Simulation summary

## TaNb5As3P3 (Imm2), neutral Ta vacancy, 48-atom cell, from the pure elements
DFT (r2SCAN) results
ΔE_f: 3.7 eV

## Al3Pt4La2Si (#115), Pd_Pt (site 1 of 3), sublattice concentration 1/16
HSEsol results
D(E) averaged from about 0.4 eV below to about 0.4 eV above E_F: 0.470 states/eV per atom

## Hg2CdTe3 (#25), Se_Te (site 2 of 4), sublattice concentration 1/12
hybrid DFT (HSE06) results
computed largest energy gap near the Fermi level: 0.381 eV
computed occupied-unoccupied gap: 0.381 eV

## AlAgZr (#187)
SevenNet-0 (machine-learned potential) results
remark: doubtful: it relaxed to a cell whose proportions differ from the given one's by over 8%
Hill-averaged shear modulus G_H: 30.16 GPa
polycrystalline Young's modulus (Hill): 82.33 GPa
elastic constant C11: 143.5 GPa
elastic constant C12: 90.14 GPa
elastic constant C13: 81.91 GPa
elastic constant C33: 123.5 GPa